Calculations on the gas-phase reaction WO(OtBu)4 → WO(OH)(OtBu)3 + Me2C=CH2 with ωB97M-V//PBE0-D3(BJ) (remark: not checked against measurements) yield a reaction enthalpy at 298 K of 68.1 kJ/mol, a Gibbs energy of reaction at 298 K and 1 bar of 7 kJ/mol, a Gibbs energy of reaction at 500 K and 1 bar of -35 kJ/mol and a Gibbs energy of reaction at 700 K and 1 bar of -77 kJ/mol.

With DFT-PBEsol, we obtain for the B step (close-packed, with a triangular microfacet) on the (111) surface of Al (Fm-3m) (unreconstructed, one layer high) (remark: the same calculation in r2SCAN+rVV10 missed its lab check; not converged with the slab's thickness or the k-mesh; not resolved from 1) a ratio of step energies (this one's per length to that of the A step (close-packed, with a square microfacet)) of 1.04.

With r²SCAN+rVV10//rev-vdW-DF2, we obtain for the reaction Ru(EtCp)* + H* → Ru* + EtCpH* on Ru(10-15) (EtCpH: 1-ethylcyclopentadiene) (remark: the same calculation in rev-vdW-DF2 missed its lab check; the saddle is only one stage's, and another may be higher; DFT didn't follow the whole path) an activation barrier from the separately adsorbed reactants of 2.06 eV.

With r²SCAN+rVV10, we obtain for t-phase (P42/nmc) Hf0.5Zr0.5O2 with Al and Si dopants on 6.25% and 3.12% of the cation sites and compensating vacancies on 1.56% of the O sublattice (σ = 0, single SQS configuration, Zr15Hf14Al2SiO63) (remark: the tetragonal cell is distorted, and is tetragonal only on average) a density of 7.762 g/cm³ and an effective polar phonon frequency of 255 cm-1.

Calculations on an In atom (neighbours O at 2.12, 2.12, 2.22, 2.23 and 2.41 Å; H at 1.78 Å; nearest metal Ga at 3.33 Å; 1.78 Å from the defect) at an O vacancy holding two H (charge 0; as two H on metals; the missing O was bonded to 3 In; nearest metals In at 2.0 Å, In at 2.2 Å, In at 2.3 Å, Ga at 3.0 Å and Zn at 3.1 Å) in amorphous phase of In-Ga-Zn-O with 4:2:3 cation stoichiometry with HSE06 ΔSCF on r²SCAN geometries (remark: not checked against measurements; a learned potential made the glass) yield a core-level In 3d binding-energy shift (relative to its element's mean in the defect-free film) of 0.00 eV.

Calculations on substitutional F at the O site in a-InGaZnO with In:Ga:Zn = 10:1:1 (at the oxygen site whose three bonds to indium measured 2.09, 2.15 and 2.18 Å before defect formation) with HISS (remark: a learned potential made the glass; not checked against measurements; one site in one model) yield a reaction energy of filling the O vacancy (negative if favourable) (from ½F2, charge 0 when empty and +1 when filled, Fermi level at the conduction band minimum) of -4.99 eV and a reaction energy of filling the O vacancy (negative if favourable) (from ½F2, charge +2 when empty and +1 when filled, Fermi level at the conduction band minimum) of -5.13 eV.

With r²SCAN+rVV10, we obtain for anatase TiO2 with 1 Lu for Ti and 1 Ta for Ti in 8 formula units (lowest arrangement found, stress-free, space group P2) (remark: not checked against measurements) a mean bond length of Ti of 1.955 Å, an effective coordination number of Ti of 5.9, a mean bond length of Lu of 2.119 Å, an effective coordination number of Lu of 5.8, a mean bond length of Ta of 1.956 Å and an effective coordination number of Ta of 5.6.

Calculations on gaseous Sn(OH)2⁺ (doublet, cation of: dihydroxotin) with ωB97X-D3(BJ) yield a Hirshfeld charge on the Sn atom of 1.05 e, a Hirshfeld charge on each hydroxo ligand of -0.02 e, a Hirshfeld spin population on the Sn atom of 0.50 and a Hirshfeld spin population on each hydroxo ligand of 0.25.